First-principles data

| Crystal | Symmetry | Case | Functional | Remark | net magnetic moment μ [μ_B/atom] |
|---|---|---|---|---|---|
| LaCo2SiP(100) surface | I4mm, #107 | d_slab = 7.9 Å | DFT (r2SCAN) | - | 0.0 |
| FePbO3 | R-3, #148 | 2D slab, 1-layer slab | rev-vdW-DF2 | - | 0.4 |
| MnPt8 | I4/mmm, #139 | - | DFT-PBEsol | - | 0.5 |
| SrIrNiZn | - | film, in (11-20) orientation,, thickness ~8 Å, Ru replacing the outermost Ir atoms | DFT (r2SCAN) | - | 0.3 |
| CoPt5 | P4/mmm, #123 | - | hybrid DFT (HSE06) | - | 0.7 |
| Ir6NiGa5 | Immm | (001) surface, 6.4 Å film | DFT-PBEsol | - | 0.0 |
| Pt2NiAg | - | (11-20) film, about 8 Å thick, with Cu for the outermost Ag | hybrid DFT (HSE06) | - | 0.5 |
| InCrS3 | Cmc21 | - | MS1 | - | 0.6 |
| CrNi5(101) surface | P4/mmm, #123 | d_slab = 9.5 Å | r²SCAN+rVV10 | doubtful: the cells may be in different spin or electronic states, so their differences needn't come from the stated change | 0.6 |
| CrSi2(010) surface | Fddd, #70 | d_slab = 9.5 Å | DFT-PBEsol | - | 0.3 |
| Fe13Si2(100) surface | C2/m, #12 | d_slab = 11.3 Å | hybrid DFT (HSE06) | - | 2.4 |
| Rb2NaMnF6(100) surface | I4/mmm, #139 | d_slab = 5.9 Å | HISS | - | 0.4 |
| TiCo3(0001) surface | P63/mmc, #194 | d_slab = 18.5 Å | DFT-PBEsol | - | 0.7 |
| Co2Hf3Ge4 | C2/m | (010) surface, 7.9 Å film | DFT (r2SCAN) | - | 0.2 |
| Nb5CrMn4 | P4/mmm, #123 | - | AM05 | - | 0.1 |
| LiNd2O3H(010) surface | Immm, #71 | d_slab = 7.3 Å | DFT-PBEsol | - | 0.9 |
| Fe5Rh | - | (100) film, about 13 Å thick | DFT (r2SCAN) | - | 2.5 |
| Fe4Pt | I4/m, #87 | - | DFT-PBEsol | - | 2.2 |
| λ-MnO2 | - | - | hybrid DFT (HSE06) | not the ground state | 1.0 |
| MnPt3Cu(001) surface | Cmcm, #63 | d_slab = 5.8 Å | DFT-PBEsol | not the ground state | 0.9 |
| VIn4 | Im-3m, #229 | - | DFT-PBEsol | - | 0.2 |
| VS(11-20) surface | P-6m2, #187 | d_slab = 9.3 Å | DFT (LDA) | - | 0.3 |
| Ta2NiS4 | P-3m1 | sheet, 2 layers | HSE06+D3(BJ) | - | 0.2 |
| NiGaSn2O6 | R3 | - | hybrid DFT (HSE06) | - | 0.2 |
| TaMoFe4 | - | film, in (10-10) orientation,, slab thickness of about 8 Å | DFT-PBEsol | - | 0.7 |
| Y2Co2Ga(100) surface | Cmmm, #65 | d_slab = 7.4 Å | DFT-PBEsol | - | 0.2 |
| PuSb | Fm-3m | (001) surface, 12.3 Å film | hybrid DFT (HSE06) | - | 2.5 |
| Pt3Ir2Co | Cmmm, #65 | - | r²SCAN+rVV10 | - | 0.4 |
| Mn2ZrWO8(010) surface | Cmmm, #65 | d_slab = 10.5 Å | HSEsol | not the ground state | 0.7 |
| PuCl3 | P63/m, #176 | - | PBEsol+U+SOC | - | 1.2 |
| Fe2Pt3Ni4 | C2/m, #12 | - | hybrid DFT (HSE06) | - | 1.3 |
| TaFeB(10-10) surface | P-62m, #189 | d_slab = 10.2 Å | DFT (r2SCAN) | doubtful | 0.3 |